First-principles data

According to one-shot HSE06 on r²SCAN+rVV10 orbitals and geometries, a free-standing (110) slab of monoclinic (P21/c) ZrO$_2$ with 8 cation layers (substitutional NH on O sites, 3 per side per 39 Å² cell) (remark: not checked against measurements) has a specific surface energy (mean of both faces, relative to the crystal and free NH3 and H2O at 0 K) of 2.73 J/m², an E − E$_{ref}$ (ref.: bulk monoclinic P21/c with isolated NH$_3$ and H$_2$O at 0 K) of 819.9 meV per cation and a reaction energy relative to the bare film per O replaced by NH, with NH$_3$ consumed and H$_2$O released (negative if favorable) of 1.086 eV. According to DFT (r2SCAN), the (V$_{O}$ + Al$_{Ga}$) complex in InGaZnO$_4$ in No. 10 (Ga and Zn ordered in rows, charge +2, C1 symmetry, local vibrational mode: the 2nd highest of 4) (remark: the structure may be metastable in r2SCAN) has a fractional contribution of the defect's aluminum atom to the kinetic energy of the mode of 0.35, a mode kinetic energy fraction on O at 1.76 Å from the defect Al atom (higher value of 2 such neighbors) of 0.31 and a KE(O)/KE(mode) for O at 1.76 Å from defect Al (lower ratio of 2 such atoms) of 0.26. At the DFT (r2SCAN) level, an In atom (neighbours O at 2.10, 2.11, 2.13, 2.26, 2.31 and 2.34 Å; nearest metal Ga at 3.09 Å; 4.88 Å from the defect) at an O vacancy (charge +1; the missing O was bonded to 3 Ga; nearest metals Ga at 1.9 Å, Ga at 2.0 Å, Ga at 2.5 Å, In at 3.2 Å and Ga at 3.3 Å) in amorphous indium gallium oxide with an atomic In:Ga ratio of 1:2 (remark: not checked against measurements; a learned potential made the glass; it may ionize in a larger cell; this method's Ga and In couplings were 30 to 70% too small in two measured radicals; the isotropic part lacks core polarization; this form is never the stable one in HSE06) shows an isotropic part of the ¹¹⁵In hyperfine tensor of 104 MHz, an A$_{min}$(¹¹⁵In) (hyperfine principal value of smallest magnitude) of 102 MHz, a middle eigenvalue of the In-115 hyperfine matrix (ordered by magnitude) of 103 MHz and a principal ¹¹⁵In hyperfine coupling constant of greatest magnitude of 106 MHz. According to optB88-vdW//rev-vdW-DF2, CH$_3$CHOH adsorbed on the W (110) facet (remark: the same calculation in rev-vdW-DF2 missed its lab check) has a formation energy taking CH$_4$(g), H$_2$O(g) and H$_2$(g) as reference states of 0.92 eV. At the r²SCAN+rVV10 level, wurtzite GaN with Ca on 8.33% of the cation sites and Hf on 8.33% of the cation sites ((0001) film at 0% biaxial strain, one quasi-random Ga40Ca4Hf4N48 cell, single domain) (remark: this method missed its lab check) shows an effective thin-film piezoelectric coefficient d$_{33}$,f (substrate-clamped, along the surface normal) of 3.76 pm/V. At the ωB97X-D3(BJ) level, gaseous RuEt(CO)⁻ (singlet, anion of: carbonyl(ethyl)ruthenium) (remark: a ground state's spin is unsure) shows a shortest Ru–C bond length (central atom to ligand) of 1.775 Å, a longest Ru(center)–C(ligand) distance of 2.013 Å and a θ(C–Ru–C) of 101 degrees. According to PBE0-D3(BJ)/SMD//B3LYP-D4, the reaction in water in which HF, acting with acetic acid, cleaves the Si–O bond of a Si(OSiH$_3$)F$_2$-OSiH$_3$ cluster used to model SiO$_2$ (associative reaction path, 1 M etchant as a preformed complex, 3 added explicit waters) (remark: this method missed its lab check; in ωB97M-V/SMD it lies below a neighboring minimum, so is no barrier from that side) has a G$_{rel}$ of transition state 2 (H transfer and Si–O bond rupture, 25 °C, zero at the isolated reactants) of 45.0 kJ mol⁻¹. According to DD-r²SCAN, Ge$_{N}$ in beta-Si$_3$N$_4$ in No. 176 (N site with Si coordination number 3 and average bond distance 1.73 Å, supercell moment 1 μB for charge +2, 0 μB for charge +1) (remark: one charge is never the lowest (negative U)) has a configuration coordinate displacement ΔQ for the +2/+1 transition of 1.31 amu^½ Å and a maximum displacement of any atom between the q = +2 and q = +1 geometries of 0.12 Å. According to PBEsol (partly with r²SCAN force constants) + T-matrix and Boltzmann transport, B$_{Al}$ in AlAs (electrically neutral, 1x10^20 defects/cc) (remark: the same calculation in r2SCAN missed its lab check) has a κ$_{lat}$(200 K) of 66.3 W/(m·K), a κ$_{lat}$(400 K) of 33.8 W/(m·K) and a κ$_{lat}$(600 K) of 22.3 W/(m·K). At the r²SCAN-D4//ωB97X-D3(BJ) level, F⁻ formation from gaseous TaF$_4$(NCO) by electron-induced ion-pair dissociation, leaving TaF$_3$(NCO)⁺ (remark: not checked against measurements) shows a thermochemical threshold E$_{th}$(0 K) of 9.83 eV. At the PBE0-D3(BJ)//ωB97X-D3(BJ) level, the gas-phase dissociative ionization e⁻ + TiHF3 → TiHF2⁺ + F + 2 e⁻ (remark: not checked against measurements) shows a thermochemical threshold E$_{th}$(0 K) of 14.80 eV. According to RPBE//rev-vdW-DF2, the dissociation of adsorbed CH$_3$C(O)$_2$CHC(CH$_3$)O into adsorbed CH$_3$C(O)$_2$CHC(CH$_2$)O and H on Ru(10$\bar{1}$1) has an activation barrier relative to the adsorbed reactant of 0.37 eV. According to ωB97M(2)//PBE0-D3(BJ), the gas-phase reaction SiBr4 + H2S → SiBr3(SH) + HBr (remark: not checked against measurements) has a ΔH(298 K) of reaction of 27.1 kJ mol⁻¹. At the RPBE on r²SCAN geometries level, interstitial tungsten (W$_{i}$) diffusion in TaSi$_2$ in No. 180 (remark: not checked against measurements) shows a migration energy for three-dimensional diffusion of 1.16 eV and a dissolution energy of W at the rate-limiting saddle point (reference: bulk tungsten) of 6.47 eV. At the transition-state theory on r²SCAN+rVV10 level, the reaction MoO2Cl* → MoO2* + Cl* (further dissociation; following MoO2Cl2 → MoO2Cl* + Cl*; the grafted Mo is bonded to three Rh of the surface) on clean Rh(111) (surface cell area 0.99 nm²) (remark: not checked against measurements; r2SCAN+rVV10's magnetism here may be an artefact) shows a log10 k (k in s⁻¹) at 100 °C of 5.4, a log10 k (k in s⁻¹) at 200 °C of 7.0, a log10 k (k in s⁻¹) at 300 °C of 8.0 and a log10 k (k in s⁻¹) at 400 °C of 8.7. According to dielectric-dependent range-separated hybrid r²SCAN, substitutional point defect Bi_N in an unsupported h-BN monolayer has a q at E$_F$ = E$_{VBM}$ + E$_g$/2 of 0.00 e, a maximum stable charge state of 1 e and a lowest stable charge state of -1 e. At the ωB97M-V//r²SCAN+rVV10 level, the reaction Hf* + 4 Cl* + 2 H2(g) → Hf vacancy + HfH2Cl2(g) + 2 HCl(g) at a top Hf atom (originally bonded to 4 O and 3 Cl) on chlorinated ($\bar{1}$11)-oriented slab of monoclinic HfO$_2$ with 9.2 × 10¹⁴ chlorine atoms per cm² (surface unit cell of 1.31 nm²) (remark: r2SCAN+rVV10 missed its lab check on which materials etch; includes the strain of a crowded layer; may include a rearrangement of the surface) shows a net reaction energy per atom removed of 5.69 eV. According to DFT (r2SCAN), a freestanding 1.24-nm-thick (111)-oriented thin film of NiSi$_2$ in No. 225 (slab of 12 atomic layers cleaved to leave Si 0.78 Å above the underlying Ni plane on each face) (remark: not checked against measurements) has an energy ΔE above the bulk crystalline phase (T = 0 K) of 0.147 eV/atom and an excess energy normalized by the nominal surface area at 0 K of 1.13 J/m². At the DFT (PBEsol) level, wurtzite-structure AlN containing 4.17 at.% calcium and 4.17 at.% hafnium relative to total cations (σ = 0, monodomain, single SQS configuration, Al$_{44}$Ca$_2$Hf$_2$N$_{48}$) (remark: not checked against measurements) shows an e$_{33}$ of 1.80 C/m², an e$_{31}$ of -0.66 C/m², an e$_{15}$ of -0.35 C/m² and an e$_{31}$,eff of a substrate-clamped thin film of -1.35 C/m². At the rev-vdW-DF2 level, an ordered monolayer of the phosphonic acid C12H27O3P (R-PO(OH)2 → RPO3H* + H*, R = dodecyl, H* on a surface anion) on bare wurtzite ZnO(10-10) (2.98 molecules per nm², 1 per cell) (remark: not checked against measurements; protons moved, so the layer isn't quite the equation's product) shows an average reaction energy per adsorbate (uncoated surface and gas as reference, negative = favourable) of -3.97 eV and an energy change per unit area on reaction of the gas with the uncoated surface (negative if energy is released) of -11.8 eV/nm². At the r²SCAN+rVV10 level, one CO molecule in hydrogenated amorphous silicon nitride (SiN:H) with 20% H (modelled as Si44N62H26) (at one cell's lowest site, centred 2.91 Å from the nearest atom of the undisturbed glass, closest contact C to H 2.39 Å, at rest) (remark: the glass is a bond-switching model; for the intact gas, which may also react with the glass) shows a net Bader charge on the molecule of -0.02 e, a bond distance within the molecule of 1.139 Å, a largest shift in position of a host atom of 0.08 Å and a glass-network distortion energy ΔE$_{dist}$ of 0.01 eV. At the hybrid DFT (HSE06) level, Pca2₁ ZrO$_2$ with Ce on 12.5% of cation sites, the dopants filling neighbouring cation planes one after another along b (fully relaxed (zero stress), Zr$_{28}$Ce$_4$O$_{64}$ supercell, single ferroelectric domain, Voigt axes 1 ∥ long lattice vector and 3 ∥ P counted from fluorite) (remark: not checked against measurements) shows an elastic modulus C11 of 318 GPa, an elastic modulus C22 of 397 GPa, an elastic modulus C33 of 395 GPa, an elastic modulus C23 of 137 GPa, an elastic modulus C13 of 103 GPa and an elastic modulus C12 of 127 GPa. According to rev-vdW-DF2, Al(acac) adsorbed on Al/Rh-terminated RhAl(110) (acac: acetylacetonate) (remark: this method missed its lab check) has a formation energy referenced to solid Al and gas-phase CH$_4$, H$_2$O and H$_2$ of 1.95 eV. At the r²SCAN-D4//PBE0-D3(BJ) level, the gas-phase reaction Ru(C6H6)(C4H6) → Ru(C4H6) + C6H6 (C4H6: butadiene) (remark: not checked against measurements) shows a DH_298 (bond dissociation enthalpy) of 305.0 kJ mol⁻¹.